First-principles data

At the r2SCAN meta-GGA level, an added fluorine atom in amorphous Ti37Al27C36 (in one simulation cell, at the energetically most favorable site, 2.06, 2.16, 2.22 and 2.31 Å from neighboring Ti atoms) (remark: a most stable site has a host atom moved to another place, and a lower one may have been missed; a learned potential made the glass) shows a fluorine vibrational wavenumber in the fixed host (lowest of three modes) of 252 cm-1, a frequency of the second-lowest of the three fluorine vibrational modes with the host held fixed of 299 cm-1 and a F vib. freq. (highest of 3, fixed host) of 382 cm-1. According to r2SCAN meta-GGA, an oxygen vacancy in hafnium silicate (I41/amd) (net magnetization 1 μB (q = +1), 0 μB (q = 0)) (remark: one charge is never the lowest (negative U); such energies were too low in their lab check) has a vertical emission energy for radiative capture of an electron by the defect in charge state +1 of 2.33 eV, a vertical photoionisation energy for electron release from charge state 0 of 5.10 eV, a vertical emission energy for radiative hole capture at charge state 0 of 0.90 eV and a vertical absorption energy for exciting a valence band electron to the defect at charge +1 of 3.66 eV.